DFT results

[Sb(C2O4)(OH)(H2O)] species in an aqueous medium, seesaw, singlet, ligand bound by 2 carboxyl O; ligand, in any protonation state: oxalate by ωB97M-V/SMD//B3LYP-D4 with 12 explicit outer waters -> total intrinsic atomic orbital charge on the outer waters 0.02 e
dication [Ga(C2HO4)(H2O)5]²⁺ in water, octahedral, singlet, ligand bound by 1 carboxyl O, protonated at carboxyl O; ligand, in any protonation state: oxalate by ωB97M-V/SMD//B3LYP-D4 with 12 explicit outer waters -> total intrinsic atomic orbital charge on the outer waters 0.75 e
aqueous [In(C3H2O4)(H2O)4]⁺, octahedral, singlet, ligand bound by 2 carboxyl O; ligand, in any protonation state: malonate by ωB97M-V/SMD//B3LYP-D4 with 12 explicit outer waters -> total intrinsic atomic orbital charge on the outer waters 0.45 e
aqueous [Mg(H3SiO4)(H2O)5]⁺, octahedral, singlet, ligand bound by 1 O, protonated at O ×3; ligand, in any protonation state: silicate by ωB97M-V/SMD//B3LYP-D4 with 12 explicit outer waters -> total intrinsic atomic orbital charge on the outer waters 0.34 e
monoanion [HfCl5(H2O)]⁻ in water solution, singlet state, octahedral geometry by ωB97M-V/SMD//B3LYP-D4 with 12 explicit outer waters -> total intrinsic atomic orbital charge on the outer waters 0.06 e
dication [In(C2H3N3)(OH)(H2O)4]²⁺ in water, octahedral, singlet, ligand bound by 1 ring N, protonated at ring N; ligand, in any protonation state: 1,2,3-triazole by ωB97M-V/SMD//B3LYP-D4 with 12 explicit outer waters -> total intrinsic atomic orbital charge on the outer waters 0.50 e
aqueous [Fe(C4H5O4)(OH)(H2O)4]⁺, octahedral, sextet, ligand bound by 1 carboxyl O, protonated at carboxyl O; ligand, in any protonation state: succinate by ωB97M-V/SMD//B3LYP-D4 with 12 explicit outer waters -> total intrinsic atomic orbital charge on the outer waters 0.40 e
aqueous [Fe(C2H4NO2)(OH)(H2O)3]⁺, octahedral, sextet, ligand bound by 1 amine N and 1 carboxyl O; ligand, in any protonation state: glycinate by ωB97M-V/SMD//B3LYP-D4 with 12 explicit outer waters -> total intrinsic atomic orbital charge on the outer waters 0.36 e
aqueous [Ru(C2H8N2)(H2O)4]²⁺, octahedral, singlet, ligand bound by 2 amine N; ligand, in any protonation state: ethylenediamine by ωB97M-V/SMD//B3LYP-D4 with 12 explicit outer waters -> total intrinsic atomic orbital charge on the outer waters 0.40 e
HfCl(OH)2(H2O)4⁺ (aq), heptacoordinate PBP geometry, S = 0 by ωB97M-V/SMD//B3LYP-D4 with 12 explicit outer waters -> total intrinsic atomic orbital charge on the outer waters 0.48 e
aqueous [FeCl(OH)(H2O)4]⁺, octahedral, sextet by ωB97M-V/SMD//B3LYP-D4 with 12 explicit outer waters -> total intrinsic atomic orbital charge on the outer waters 0.44 e
[SiF5(OH)]2- (solvent: water), singlet state, octahedral geometry by ωB97M-V/SMD//B3LYP-D4 with 12 explicit outer waters -> total intrinsic atomic orbital charge on the outer waters -0.40 e
aqueous [Al(CH3O3S)(H2O)5]²⁺, octahedral, singlet, ligand bound by 1 sulfuryl O; ligand, in any protonation state: methanesulfonate by ωB97M-V/SMD//B3LYP-D4 with 12 explicit outer waters -> total intrinsic atomic orbital charge on the outer waters 0.78 e
[VO(C3H2O4)(OH)(H2O)2] species in an aqueous medium, octahedral, singlet, ligand bound by 2 carboxyl O; ligand, in any protonation state: malonate by ωB97M-V/SMD//B3LYP-D4 with 12 explicit outer waters -> total intrinsic atomic orbital charge on the outer waters 0.14 e
dication [Y(C5H7O2)(H2O)6]²⁺ in water, dodecahedral, singlet, ligand bound by 2 carbonyl O; ligand, in any protonation state: acetylacetonate by ωB97M-V/SMD//B3LYP-D4 with 12 explicit outer waters -> total intrinsic atomic orbital charge on the outer waters 0.43 e
FeCl(H2O)5⁺ (aq), octahedral, S = 2 by ωB97M-V/SMD//B3LYP-D4 with 12 explicit outer waters -> total intrinsic atomic orbital charge on the outer waters 0.32 e
CaF(H2O)7⁺ (aq), CN 8 dodecahedron, mult. = 1 by ωB97M-V/SMD//B3LYP-D4 with 12 explicit outer waters -> total intrinsic atomic orbital charge on the outer waters 0.18 e
[Al(C6H16NO3)(OH)(H2O)4]3+ (solvent: water), octahedral, singlet, ligand bound by 1 alcohol OH, protonated at alcohol O ×2, amine N and coordinated alcohol O; ligand, in any protonation state: triethanolamine by ωB97M-V/SMD//B3LYP-D4 with 12 explicit outer waters -> total intrinsic atomic orbital charge on the outer waters 0.67 e
[Ru(C4H3O6)(H2O)3] species in an aqueous medium, octahedral, doublet, ligand bound by 1 alcohol O and 2 carboxyl O, protonated at alcohol O; ligand, in any protonation state: L-tartrate by ωB97M-V/SMD//B3LYP-D4 with 12 explicit outer waters -> total intrinsic atomic orbital charge on the outer waters 0.10 e
[GeCl3(OH)] species in an aqueous medium, tetrahedral configuration, multiplicity 1 by ωB97M-V/SMD//B3LYP-D4 with 12 explicit outer waters (remark: a structure keeps a stray imaginary mode) -> total intrinsic atomic orbital charge on the outer waters 0.05 e
aqueous [Ag(NH3)4]⁺, tetrahedral, singlet by ωB97M-V/SMD//B3LYP-D4 with 12 explicit outer waters (remark: a species often fell apart among outer waters) -> total intrinsic atomic orbital charge on the outer waters 0.05 e
aqueous [Ga(CH3N5)2(OH)2(H2O)2]⁺, octahedral, singlet, ligand bound by 2 ring N, protonated at ring N ×2; ligand, in any protonation state: 5-aminotetrazolate by ωB97M-V/SMD//B3LYP-D4 with 12 explicit outer waters (remark: a structure keeps a stray imaginary mode) -> total intrinsic atomic orbital charge on the outer waters 0.33 e
[Cu(SO3)(H2O)3] species in an aqueous medium, square pyramidal, doublet, ligand bound by 2 O; ligand, in any protonation state: sulfite by ωB97M-V/SMD//B3LYP-D4 with 12 explicit outer waters -> total intrinsic atomic orbital charge on the outer waters 0.07 e
[WO(O2)3]2- (solvent: water), roughly pentagonal bipyramidal, singlet, ligand bound by 6 O; ligand, in any protonation state: peroxide by ωB97M-V/SMD//B3LYP-D4 with 12 explicit outer waters -> total intrinsic atomic orbital charge on the outer waters -0.50 e
[SnF2(OH)4]2- (solvent: water), singlet state, octahedral geometry by ωB97M-V/SMD//B3LYP-D4 with 12 explicit outer waters -> total intrinsic atomic orbital charge on the outer waters -0.63 e
aqueous [Ag(CH2N5)(H2O)], linear, singlet, ligand bound by 1 ring N; ligand, in any protonation state: 5-aminotetrazolate by ωB97M-V/SMD//B3LYP-D4 with 12 explicit outer waters -> total intrinsic atomic orbital charge on the outer waters -0.08 e
monoanion [WOF5]⁻ in water solution, singlet state, octahedral geometry by ωB97M-V/SMD//B3LYP-D4 with 12 explicit outer waters -> total intrinsic atomic orbital charge on the outer waters -0.14 e
[CaF(OH)(H2O)5] species in an aqueous medium, capped trigonal prismatic, singlet by ωB97M-V/SMD//B3LYP-D4 with 12 explicit outer waters -> total intrinsic atomic orbital charge on the outer waters -0.12 e
[RuF3(H2O)3] species in an aqueous medium, spin-1/2 octahedral complex by ωB97M-V/SMD//B3LYP-D4 with 12 explicit outer waters -> total intrinsic atomic orbital charge on the outer waters 0.15 e
[Zn(H2P2O7)(H2O)4] species in an aqueous medium, octahedral, singlet, ligand bound by 2 phosphoryl O, protonated at phosphoryl O ×2; ligand, in any protonation state: pyrophosphate by ωB97M-V/SMD//B3LYP-D4 with 12 explicit outer waters -> total intrinsic atomic orbital charge on the outer waters 0.18 e
Zn(CN)(H2O)5⁺ (aq), octahedral, singlet, ligand bound by 1 C; ligand, in any protonation state: cyanide by ωB97M-V/SMD//B3LYP-D4 with 12 explicit outer waters -> total intrinsic atomic orbital charge on the outer waters 0.34 e
dication [Al(C6H8N3O2)(H2O)3]²⁺ in water, octahedral, singlet, ligand bound by 1 amine N, 1 carboxyl O and 1 ring N, protonated at ring N; ligand, in any protonation state: L-histidinate by ωB97M-V/SMD//B3LYP-D4 with 12 explicit outer waters -> total intrinsic atomic orbital charge on the outer waters 0.57 e